{"formula": "baddeleyite (ZrO2)", "case": "(F(i) + Ge(Zr)) complex, charge 0, spin 1/2, about C1 symmetry, nucleus: O with 1 O at 2.07 Å and 3 Zr at 2.10 to 2.16 Å, 2.07 Å from the atom with the most spin", "xc": "hybrid DFT (HSE06)", "remark": "a lower, rearranged state exists", "site-projected net spin of p character (PAW sphere) [electrons]": 0.314}
{"formula": "TiC", "sg": "Fm-3m", "case": "Sc(Ti), chemical-potential range limited by precipitation of the pure elements or by vacancies forming spontaneously, without other compounds as competing phases", "xc": "PBEsol on r2SCAN geometries", "remark": "not checked against measurements", "solution energy of Sc under Ti-rich conditions, relative to bulk Sc [eV]": 0.17, "solution energy of Sc under C-rich conditions, relative to bulk Sc [eV]": -0.50}
{"formula": "the gas-phase protolysis MoH(NH2)Cp2 + NH3 → Mo(NH2)2Cp2 + H2", "xc": "transition-state theory with Eckart tunneling on ωB97M-V//ωB97X-D3(BJ)", "remark": "this method missed its lab check on rates", "log10(k∞/k_coll) at 100 °C": -30.3, "log10(k∞/k_coll) at 200 °C": -24.9, "log10(k∞/k_coll) at 300 °C": -21.3, "log10(k∞/k_coll) at 400 °C": -18.7}
{"formula": "transition state in the aqueous oxidation of the Si-H bond of SiH2(SiH3)-H (a cluster model of silicon) by H2O2 with HCl", "case": "3 further explicit waters, etchant at 1 mol/L, its parts already together, one-step oxidation; at this point: Si-O forms, H-O forms, Si-H breaks, O-O breaks and H transfer", "xc": "ωB97M-V/SMD//B3LYP-D4", "remark": "probably too high, as this functional overestimates saddles with a long O-O bond", "WBI(Si–H_leaving)": 0.65, "q_IAO(central Si) [e]": 0.46, "intrinsic atomic orbital (IAO) charge of the departing hydrogen [e]": -0.03, "bond order (Wiberg) of the nascent Si–O bond": 0.12}
{"formula": "intermediate of the gas-phase protolysis Ru(Me-amd)2(CO)2 + HCl → Ru(Me-amd)Cl(CO)2 + HMe-amd", "case": "singlet, whose only reacting bonds are the old Ru-N and the new H-N; HMe-amd: N,N'-dimethylacetamidine, Me-amd: N,N'-dimethylacetamidinate", "xc": "ωB97M-V//ωB97X-D3(BJ)", "remark": "not checked against measurements", "298 K enthalpy referenced to the isolated reactants [kJ mol⁻¹]": -43.2}
{"formula": "ligand-transfer intermediate in the gas-phase reaction TiF4 + Ga(CH3)3 → Ti(CH3)F3 + Ga(CH3)2F", "case": "singlet spin state, old bonds retained alongside the new", "xc": "ωB97X-D3(BJ)", "relative entropy at 298 K and 1 bar (vs. separated reactants) [J/(mol K)]": -160.3, "net charge of the first reactant fragment from Hirshfeld population analysis [e]": -0.21}
{"formula": "Si diffusion along the Σ5 (210)[001] symmetric tilt grain boundary in bcc Mo", "xc": "DFT (r2SCAN)", "remark": "this method missed its lab check", "energy of substitutional Si above the most favourable Si configuration there [eV]": 0.00, "energy of the Si_Mo–V_Mo pair relative to the most stable Si state there [eV]": 1.19, "relative stability of the Si interstitial/interstitialcy (energy above the lowest-energy Si state there) [eV]": 1.57}
{"formula": "α-Al2O3", "sg": "R-3c", "case": "Nb on Al's site, charge -1, spin 3/2, about C3 symmetry", "xc": "hybrid DFT (HSE06)", "integrated spin density summed over all Al sites [electrons]": 0.11, "integrated spin density summed over all Nb sites [electrons]": 2.19, "integrated spin density summed over all O sites [electrons]": 0.69}
{"formula": "the reaction SiH2I2* → SiH2I* + I* on Co/Si-terminated CoSi(100) precovered with 5.1 I per nm²", "case": "1.17 nm² cell", "xc": "RPBE//rev-vdW-DF2", "remark": "the layer rearranges into a higher form than its reference, and a lower one may exist; the search may have missed a lower arrangement of the layer; any barrier to entering the layer is left out; only an estimate, as no saddle converged", "saddle-point energy with respect to the gaseous reactant [eV]": 2.89}
{"formula": "Ru", "sg": "P63/mmc", "case": "solute Rh atoms", "xc": "PBEsol on r2SCAN geometries", "remark": "the same calculation in r2SCAN missed its lab check on differences between solutes", "equilibrium vacancy-mechanism diffusion activation energy Q, measured from its lowest-energy site [eV]": 5.34}
{"formula": "a-InZnO (In:Zn = 1:2)", "case": "O atom (of a hydroxyl; neighbours Zn at 1.92 Å (which has 4 O), In at 2.14 Å (4 O); H at 0.984 Å; 0.98 Å from the defect) at interstitial H (charge -1; as a hydroxyl; nearest metals Zn at 2.4 Å, Zn at 2.4 Å, In at 2.6 Å, In at 2.7 Å and Zn at 2.7 Å)", "xc": "DFT (r2SCAN)", "remark": "such values missed their lab check; a learned potential made the glass; it may ionize in a larger cell; metals trap two of the electrons, and in HSE06 such forms are almost never as stable as charge +1; includes a lasting rearrangement of the glass; the sign means little, as η is near 1", "C_Q (e²qQ/h) of ¹⁷O [MHz]": -5.27, "electric-field-gradient (EFG) asymmetry η": 0.87}
{"formula": "Lu-substituted wurtzite GaN (33.3% cation-site substitution)", "case": "(0001) film, εxx = εyy = -2%, single SQS cell (Ga32Lu16N48), lowest unconstrained switching pathway found, 48 f.u. switched", "xc": "DFT (PBEsol)", "remark": "not checked against measurements", "ΔEsw (switching barrier) [meV per formula unit]": 72.1}
{"formula": "a-InGaO (In:Ga = 1:5)", "case": "O atom (of a hydroxyl; neighbours Ga at 1.88 Å (which has 4 O), Ga at 1.89 Å (5 O); H at 1.043 Å; 1.04 Å from the defect) at interstitial H (charge +1; as a hydroxyl; nearest metals Ga at 2.3 Å, Ga at 2.6 Å, Ga at 2.8 Å, Ga at 2.8 Å and Ga at 2.8 Å)", "xc": "LAK on r2SCAN geometries", "remark": "such values missed their lab check; a learned potential made the glass", "C_Q (e²qQ/h) of ¹⁷O [MHz]": 4.68, "electric-field-gradient (EFG) asymmetry η": 0.53}
{"formula": "gas-phase abstraction Ru(cymene)(chd) + OH → Ru(cyclo[CH2CHCHCHCHCH])(cymene) + H2O", "case": "chd: 1,3-cyclohexadiene, cymene: p-cymene", "xc": "ωB97M-V//ωB97X-D3(BJ)", "Eckart tunneling correction factor for the highest transition state at 100 °C": 1, "Eckart tunneling correction factor for the highest transition state at 200 °C": 1, "Eckart tunneling correction factor for the highest transition state at 300 °C": 1, "Eckart tunneling correction factor for the highest transition state at 400 °C": 1}
{"formula": "sulfur adatom on zinc (0001)", "xc": "DFT (PBEsol)", "remark": "the same calculation in r2SCAN+rVV10 missed its lab check on barriers", "minimum activation energy for surface diffusion by hopping [eV]": 0.351}
{"formula": "interstitial W in amorphous HfAl2O5", "case": "q = +4, cell-to-cell mean", "xc": "HSE06 on r2SCAN geometries", "remark": "not checked against measurements; a learned potential made the glass; a saddle is unconfirmed; a lower path may be missing", "effective migration barrier over 10 Å, measured from the lowest site [eV]": 6.61}
{"formula": "clean Ge(100)-p(2×2) surface with asymmetric dimers", "case": "surface Ge atom (bonded to 3 Ge, and to Al of the adsorbate; 0.2 Å below the adsorbate-free surface's top heavy atom) beside intact adsorbed AlMe2(OiPr), at a coverage of 0.78/nm²", "xc": "PBEsol ΔSCF on r2SCAN+rVV10 geometries", "remark": "its lab check passed, but had no case like this; a 3p hole stands in for the 3d one", "Ge 3d5/2 core-level binding energy (CLBE, from the surface's pre-adsorption vacuum level, aligned to one measured peak) [eV]": 33.44, "Ge 3d5/2 binding energy shift relative to the substrate peak [eV]": -0.39}
{"formula": "a-GaZnO (Ga:Zn = 1:1)", "case": "O atom (bonded to 1 Ga and 2 Zn; 3.07 Å from the defect) at an O vacancy (charge +2; the missing O was bonded to 2 Ga and 1 Zn; nearest metals Zn at 1.6 Å, Ga at 2.2 Å, Ga at 2.6 Å, Zn at 3.2 Å and Ga at 3.3 Å)", "xc": "LAK on r2SCAN geometries", "remark": "such values missed their lab check; a learned potential made the glass; includes a lasting rearrangement of the glass; the sign means little, as η is near 1", "C_Q (e²qQ/h) of ¹⁷O [MHz]": -3.64}
{"formula": "amorphous In-Ga-Zn oxide (In:Ga:Zn = 3:1:1)", "case": "Ga atom (with a share of the trapped electrons; neighbours O at 1.90, 1.99, 2.02 and 2.04 Å; nearest metal In at 2.85 Å; 1.82 Å from the defect) at an O vacancy (charge 0; the missing O was bonded to 1 In and 2 Ga; nearest metals In at 1.4 Å, Ga at 1.8 Å, Ga at 2.3 Å, In at 3.5 Å and In at 3.5 Å)", "xc": "HSE06 ΔSCF on r2SCAN geometries", "remark": "not checked against measurements; a learned potential made the glass; it may ionize in a larger cell", "Ga 2p binding energy relative to the average for gallium in the defect-free film [eV]": -0.61}
{"formula": "aqueous-phase ligand exchange [Co(NO3)(H2O)5]²⁺ + NO3⁻ → [Co(NO3)2(H2O)4]⁺ + H2O", "case": "ligand, in any protonation state: nitrate", "xc": "ωB97M-V/C-PCM//B3LYP-D4 with no outer waters", "remark": "the same calculation in ωB97M-V/SMD missed its lab check", "log10 of the complex formation constant at 25 °C": 8.5}
{"formula": "a Ge dangling bond (backed by three Ge) near the interface of GeO2 on Ge(110)", "case": "0.9 Å into the Ge from interface 1, total charge 0, reaction: Ge• + H2 → Ge-H + H", "xc": "hybrid DFT (HSE06)", "remark": "one path at one site in one model; the released atom ends up bonded, not free; may include a change elsewhere in the stack; not checked against measurements", "formation energy of the initial state from the neutral dangling bond and gas-phase H2 [eV]": 0.10, "apparent reaction barrier measured from the isolated neutral dangling bond and gaseous H2 [eV]": 1.04, "energy change from the isolated neutral dangling bond and gaseous H2 to the final state [eV]": 0.24}
{"formula": "nitrogen on the oxygen site with added hydrogen near the interface of a-HfO2 on a-In3GaZn2O8", "case": "distance from interface 1 into the amorphous In3GaZn2O8: 2.6 Å", "xc": "hybrid DFT (HSE06)", "remark": "one site in one model; includes a wider rearrangement of the stack; its depth differs with its charge; the passivant doesn't stay bonded at the defect; not checked against measurements", "binding energy of H relative to a free H atom (positive if bound), charge state +4 before and after binding [eV]": 2.89, "binding energy of H relative to a free H atom (positive if bound), charge state +3 before and after binding [eV]": 3.46}
{"formula": "beta-Ga2O3", "sg": "C2/m", "case": "S on O's site next to a vacancy of O, charge +1, spin 1/2, on the O site with 3 Ga at a mean 1.91 Å and the O site with 3 Ga at a mean 1.91 Å, about C1 symmetry, nucleus: O with 4 Ga at 1.92 to 2.08 Å, 4.23 Å from the atom with the most spin", "xc": "PBEsol on HSE06 geometries", "remark": "this charge is never the stable one", "a_iso(¹⁷O) [MHz]": -34.0, "uniaxial hyperfine constant b of the oxygen-17 nucleus (A∥ = a + 2b) [MHz]": -3.07, "¹⁷O nuclear quadrupole coupling e²Qq/h [MHz]": -2.57, "N↑ − N↓ in the atom's Voronoi cell [electrons]": 0.025}
{"formula": "SiO2(101) (α-cristobalite, 4.9 single silanols/nm²)", "case": "band of the torsion of OH bonded to Si (one mode per cell) at the reacting site before the step O-MoCl4* + BEt3 → O-MoEtCl3* + BEt2Cl (earlier: MoCl5 binds at O-H and loses Cl as HCl), cell area 1.6 nm²", "xc": "r2SCAN+rVV10", "remark": "not checked against measurements", "IIR per cell (E ⊥ surface) [km/mol]": 2.3}